Calculated properties

Within r2SCAN + T-matrix and Boltzmann transport, a substitutional Sb impurity at the Si site (SbSi) in beta-silicon nitride (charge state +1, free-carrier scattering neglected, directionally averaged) (remark: this method missed its lab check on dopants that give free carriers; the defect's scattering is probably a little low; may not be converged in the phonon mesh; rough, as it's largely extrapolated to long waves; this method makes the pure crystal's conductivity far too high) is found to have a lattice thermal conductivity κ$_{L}$ (300 K, 1e21 defects/cm³) of 24.5 W/m-K. Within r2SCAN + T-matrix and Boltzmann transport, Li in an interstitial position (Li$_\text{i}$) in aluminum nitride (AlN) (charge state +1, free-carrier scattering neglected, directionally averaged) (remark: this method missed its lab check on dopants that give free carriers; the defect's scattering is probably a little low) is found to have a lattice heat conductivity for 1 × 10¹⁷ defects per cubic centimetre at 300 K of 344 W/m-K, a lattice thermal conductivity κ$_{L}$ (300 K, 1e18 defects/cm³) of 342 W/m-K, a 300 K lattice thermal conductivity at a defect density of 1E19 cm-3 of 325 W/m-K, a lattice thermal conductivity at 300 K for a defect concentration of 1 × 10²⁰ cm⁻³ of 243 W/m-K and a lattice thermal conductivity κ$_{L}$ (300 K, 1e21 defects/cm³) of 121 W/m-K. A substitutional P impurity at the O site (PO) in cubic indium oxide (q = +5, P relaxed off-site to a vacancy–interstitial-like geometry, no electron–phonon scattering, defect density 1e20 cm⁻³) was studied in HSE06 (partly with r2SCAN force constants) + T-matrix and Boltzmann transport (remark: the same calculation in r2SCAN missed its lab check on dopants that give free carriers; the defect's scattering is probably a little low; may not be converged in the phonon mesh; rough, as an atom is too loosely held to be harmonic), where its lattice thermal conductivity κ$_{L}$ at 300 K including only the force-constant perturbation of the defect equals 5.67 W/m-K. Within r2SCAN + T-matrix and Boltzmann transport, a substitutional Pt impurity at the Sn site (PtSn) in cassiterite (tin dioxide) (charge state 0, 1×10²⁰ defects per cm³) (remark: this method missed its lab check) is found to have a κ$_{L}$ (⊥ c, 300 K) of 36.2 W/m-K and a c-axis lattice thermal conductivity κ$_{L}$ at 300 K of 53.0 W/m-K. A substitutional Pt impurity at the C site (PtC) in 3C-silicon carbide (defect charge +1, spin moment 1 μ$_{B}$, phonon-electron scattering not included) was studied in HSE06 (partly with r2SCAN force constants) + T-matrix and Boltzmann transport (remark: the same calculation in r2SCAN missed its lab check on dopants that give free carriers; the defect's scattering is probably a little low; leaves out scattering by the defect's spin or reorientation; rough, as it's largely extrapolated to long waves; from a small supercell, whose images affect the defect strongly), where its lattice thermal conductivity κ$_{L}$ (300 K, 1e21 defects/cm³) equals 38.4 W/m-K. Within HSE06 (partly with r2SCAN force constants) + T-matrix and Boltzmann transport, Mg on a lattice site (MgC) in diamond (carbon) (charge state +1, 3 unpaired electrons, free-carrier scattering neglected, defect concentration 1 × 10²⁰ cm⁻³) (remark: the same calculation in r2SCAN missed its lab check on dopants that give free carriers; leaves out scattering by the defect's spin or reorientation; from a small supercell, whose images affect the defect strongly) is found to have a κ$_{lat}$ at 300 K with boundary scattering (L = 20 nm) of 63.9 W/m-K, a κ$_{lat}$ at 300 K with boundary scattering (L = 100 nm) of 177 W/m-K and a κ$_{lat}$ at 300 K with boundary scattering (L = 1000 nm) of 357 W/m-K. A substitutional Sb impurity at the In site (SbIn) in indium phosphide (InP) (charge state q = 0) was studied in r2SCAN + T-matrix and Boltzmann transport (remark: this method missed its lab check), where its lattice heat conductivity for 1 × 10¹⁷ defects per cubic centimetre at 300 K equals 62.1 W/m-K, its lattice thermal conductivity κ$_{L}$ (300 K, 1e18 defects/cm³) equals 52.1 W/m-K, its 300 K lattice thermal conductivity at a defect density of 1E19 cm-3 equals 34.2 W/m-K, its lattice thermal conductivity at 300 K for a defect concentration of 1 × 10²⁰ cm⁻³ equals 17.1 W/m-K and its lattice thermal conductivity κ$_{L}$ (300 K, 1e21 defects/cm³) equals 5.89 W/m-K. Within r2SCAN + T-matrix and Boltzmann transport, a substitutional Co impurity at the Ga site (CoGa) in gallium phosphide (GaP) (charge state -1, 3 unpaired electrons, free-carrier scattering neglected, defect concentration 1 × 10²⁰ cm⁻³) (remark: this method missed its lab check on dopants that give free carriers; the defect's scattering is probably a little low; leaves out scattering by the defect's spin or reorientation; the change in the bonds probably reaches beyond the atoms calculated) is found to have a κ$_{lat}$ at 300 K with boundary scattering (L = 20 nm) of 7.52 W/m-K, a κ$_{lat}$ at 300 K with boundary scattering (L = 100 nm) of 19.7 W/m-K and a κ$_{lat}$ at 300 K with boundary scattering (L = 1000 nm) of 49.2 W/m-K. N on As's site in cubic BAs in F-43m (neutral, 1e20 defects/cm³) was studied in HSE06 (partly with r2SCAN force constants) + T-matrix and Boltzmann transport (remark: the same calculation in r2SCAN missed its lab check), where its lattice thermal conductivity at 300 K with defect scattering from the mass difference only equals 244 W/m-K and its lattice thermal conductivity κ$_{L}$ at 300 K including only the force-constant perturbation of the defect equals 314 W/m-K. A substitutional Na impurity at the Al site (NaAl) in alpha-alumina (defect charge -2, conc. 1E20 cm-3, w/o free-carrier scattering, directional avg.) was studied in PBEsol (partly with r2SCAN force constants) + T-matrix and Boltzmann transport (remark: the same calculation in r2SCAN missed its lab check on dopants that give free carriers), where its lattice thermal conductivity at 300 K with defect scattering from the mass difference only equals 36.4 W/m-K. P on O's site in wurtzite ZnO in P63mc (neutral, 1 unpaired electron, 1e20 defects/cm³, averaged over directions) was studied in r2SCAN + T-matrix and Boltzmann transport (remark: this method missed its lab check; leaves out scattering by the defect's spin or reorientation; the change in the bonds probably reaches beyond the atoms calculated), where its lattice thermal conductivity at 300 K with defect scattering from the mass difference only equals 47.6 W/m-K and its lattice thermal conductivity κ$_{L}$ at 300 K including only the force-constant perturbation of the defect equals 29.1 W/m-K. Within HSE06 (partly with r2SCAN force constants) + T-matrix and Boltzmann transport, a substitutional Ta impurity at the B site (TaB) in cubic boron nitride (BN) in F$\bar{4}$3m ([defect] = 1×10²⁰ cm⁻³, q = +2, ignoring scattering from mobile carriers) (remark: the same calculation in r2SCAN missed its lab check on dopants that give free carriers; from a small supercell, whose images affect the defect strongly) is found to have a lattice thermal conductivity at 300 K with defect scattering from the mass difference only of 333 W/m-K. Be on Ga's site in zinc-blende GaAs in F-43m (charge -1, no free-carrier scattering) was studied in r2SCAN + T-matrix and Boltzmann transport (remark: this method missed its lab check on dopants that give free carriers; the defect's scattering is probably a little low), where its lattice heat conductivity for 1 × 10¹⁷ defects per cubic centimetre at 300 K equals 42.6 W/m-K, its lattice thermal conductivity κ$_{L}$ (300 K, 1e18 defects/cm³) equals 42.4 W/m-K, its 300 K lattice thermal conductivity at a defect density of 1E19 cm-3 equals 41.0 W/m-K, its lattice thermal conductivity at 300 K for a defect concentration of 1 × 10²⁰ cm⁻³ equals 33.0 W/m-K and its lattice thermal conductivity κ$_{L}$ (300 K, 1e21 defects/cm³) equals 17.4 W/m-K. Within PBEsol (partly with r2SCAN force constants) + T-matrix and Boltzmann transport, H in an interstitial position (H$_\text{i}$) in silicon (Si) ([defect] = 1×10²⁰ cm⁻³, q = -1, ignoring scattering from mobile carriers) (remark: the same calculation in r2SCAN missed its lab check on dopants that give free carriers; from a small supercell, whose images affect the defect strongly) is found to have a κ$_{L}$ (300 K, massless defect, IFC perturbation only) of 99.0 W/m-K. Within PBEsol (partly with r2SCAN force constants) + T-matrix and Boltzmann transport, P on In's site in ZnInGaO4 in R3m (ordered model, charge +2, no free-carrier scattering, 1e20 defects/cm³, averaged over directions) (remark: the same calculation in r2SCAN missed its lab check on dopants that give free carriers; the real, disordered material conducts heat much less well) is found to have a lattice thermal conductivity at 300 K with defect scattering from the mass difference only of 21.7 W/m-K. Within r2SCAN + T-matrix and Boltzmann transport, a substitutional C impurity at the O site (CO) in monoclinic gallium oxide (threefold (two tetrahedral Ga neighbors) O site, neutral, C relaxed off the site, 1e20 defects/cm³, axes b < c < a) (remark: this method missed its lab check) is found to have a κ$_{ph}$ (∥ a, 300 K) of 13.1 W/m-K, a lattice thermal conductivity along the b axis at 300 K of 20.2 W/m-K and a lattice contribution to the thermal conductivity normal to both the a and b axes at 300 K of 16.6 W/m-K.